Computed values

- NiRh2Sn4 (C2/m, monoclinic): r²SCAN occupation n_3d per Ni atom 8.9, nickel 3d band centre (filled states only, Fermi level at zero) -1.77 eV, occupation n_4d per Rh atom 8.5, rhodium 4d band centre (filled states only, Fermi level at zero) -2.42 eV, occupation n_5s per Sn atom 1.5, tin 5s band centre (filled states only, Fermi level at zero) -7.30 eV
- Cs2Co(SO4)2·6H2O Tutton's salt: r2SCAN+U occupation n_5p per Cs atom 6.0, cesium 5p band centre (filled states only, valence band top at zero) -6.35 eV, occupation n_3d per Co atom 7.2, cobalt 3d band centre (filled states only, valence band top at zero) -1.93 eV, occupation n_1s per H atom 0.4, hydrogen 1s band centre (filled states only, valence band top at zero) -7.56 eV
- Sc2AgIn (P4/mmm, tetragonal): r²SCAN occupation n_5p per In atom 2.8, indium 5p band centre (filled states only, Fermi level at zero) -2.37 eV
- Sc6Sn2O (Fm-3m): r²SCAN occupation n_3d per Sc atom 1.9, scandium 3d band centre (filled states only, Fermi level at zero) -1.77 eV, occupation n_5s per Sn atom 1.4, tin 5s band centre (filled states only, Fermi level at zero) -8.31 eV, occupation n_5p per Sn atom 3.4, tin 5p band centre (filled states only, Fermi level at zero) -2.99 eV
- Cd3IO6 (R-3, rhombohedral): r²SCAN occupation n_4d per Cd atom 9.9, cadmium 4d band centre (filled states only, valence band top at zero) -7.60 eV, occupation n_5p per I atom 1.8, iodine 5p band centre (filled states only, valence band top at zero) -7.06 eV, occupation n_2p per O atom 5.1, oxygen 2p band centre (filled states only, valence band top at zero) -3.63 eV
- BaMnCm2S5 (I4/mcm, tetragonal): r²SCAN occupation n_5p per Ba atom 6.0, barium 5p band centre (filled states only, valence band top at zero) -12.62 eV, occupation n_3d per Mn atom 5.4, manganese 3d band centre (filled states only, valence band top at zero) -2.59 eV, per-atom curium 6d orbital population (occupied states) 1.9, per-atom curium 5f orbital population (occupied states) 7.1
- SrCmVO4 (Aem2): r2SCAN+U occupation n_2p per O atom 5.0, oxygen 2p band centre (filled states only, valence band top at zero) -4.21 eV
- Sr4AsS2Cl (I4/mmm, tetragonal): r2SCAN+rVV10 occupation n_3p per Cl atom 5.7, chlorine 3p band centre (filled states only, valence band top at zero) -5.55 eV
- AlPO4 (I-4, tetragonal): r²SCAN occupation n_3p per Al atom 0.7, aluminum 3p band centre (filled states only, valence band top at zero) -4.18 eV, occupation n_3p per P atom 1.1, phosphorus 3p band centre (filled states only, valence band top at zero) -5.00 eV, occupation n_2p per O atom 5.1, oxygen 2p band centre (filled states only, valence band top at zero) -2.50 eV
- TaW4Si10 (I4/mmm, tetragonal): r²SCAN occupation n_5d per Ta atom 4.5, tantalum 5d band centre (filled states only, Fermi level at zero) -2.92 eV, occupation n_5d per W atom 5.4, tungsten 5d band centre (filled states only, Fermi level at zero) -3.27 eV, occupation n_3p per Si atom 2.7, silicon 3p band centre (filled states only, Fermi level at zero) -4.87 eV
- V2CrIr5 (Pbam, orthorhombic): r²SCAN occupation n_3d per V atom 3.8, vanadium 3d band centre (filled states only, Fermi level at zero) -2.66 eV, occupation n_3d per Cr atom 5.0, chromium 3d band centre (filled states only, Fermi level at zero) -2.26 eV, occupation n_5d per Ir atom 7.9, iridium 5d band centre (filled states only, Fermi level at zero) -3.76 eV
- ThCr2Si2-type KNi2Se2 (I4/mmm, tetragonal): r²SCAN occupation n_3p per K atom 6.0, potassium 3p band centre (filled states only, Fermi level at zero) -14.85 eV, occupation n_3d per Ni atom 8.7, nickel 3d band centre (filled states only, Fermi level at zero) -2.15 eV, occupation n_4p per Se atom 4.9, selenium 4p band centre (filled states only, Fermi level at zero) -4.07 eV
- Cs3YAc2O6 (C2/m, monoclinic): r²SCAN occupation n_5f per Ac atom 0.5, actinium 5f band centre (filled states only, valence band top at zero) -1.13 eV, occupation n_2p per O atom 5.0, oxygen 2p band centre (filled states only, valence band top at zero) -1.00 eV
- CaAg4ZnGa2 (R-3m): r²SCAN occupation n_4p per Ga atom 2.9, gallium 4p band centre (filled states only, Fermi level at zero) -2.68 eV
- BiTi4S8 (C2, monoclinic): r²SCAN occupation n_6s per Bi atom 1.9, bismuth 6s band centre (filled states only, valence band top at zero) -11.37 eV, occupation n_6p per Bi atom 2.0, occupation n_3d per Ti atom 2.7, titanium 3d band centre (filled states only, valence band top at zero) -3.06 eV, occupation n_3p per S atom 4.7
- FeB-type TiB: r²SCAN occupation n_3d per Ti atom 2.8, titanium 3d band centre (filled states only, Fermi level at zero) -1.78 eV, occupation n_2p per B atom 2.7, boron 2p band centre (filled states only, Fermi level at zero) -3.37 eV